DFT results

Task: estimate the r²SCAN result for the 193Ir Mössbauer spectrum of TiTaWIr intermetallic (space group #216).
Answer: Ir isomer shift δ (vs. Ir metal) 1.29 mm/s and Mössbauer quadrupole splitting of iridium 0.00 mm/s

Task: estimate the r²SCAN result for the 193Ir Mössbauer spectrum of TaNiIr intermetallic (space group #12).
Answer: Ir isomer shift δ (vs. Ir metal) 1.37 mm/s

Task: estimate the r²SCAN result for the 193Ir Mössbauer spectrum of La8RhIr3Au3 intermetallic (space group #166).
Answer: Ir isomer shift δ (vs. Ir metal) 3.65 mm/s

Q: What does r²SCAN give for the 193Ir Mössbauer spectrum of strontium ruthenium iridium boride SrRuIrB2 (space group #119)?
A: The Ir isomer shift δ (vs. Ir metal) is 0.60 mm/s.